1. HfO2 (amorphous, 6.7 surface OH per nm²), surface Hf atom (bonded to 6 O, and to O of the adsorbate; 3.0 Å below the adsorbate-free surface's top heavy atom) beside the adsorbed product of the step O-H* + Ti(OiPr)4 → O-Ti(OiPr)3* + iPrOH, surface coverage 0.84 nm⁻²: HSE06 ΔSCF on r2SCAN+rVV10 geometries (remark: its lab check passed, but had no case like this; one small patch, and a learned potential made the glass; the product may have lower forms; less sure for a transition metal in a compound) Hf 4f7/2 relative binding energy (substrate line set to zero) 0.51 eV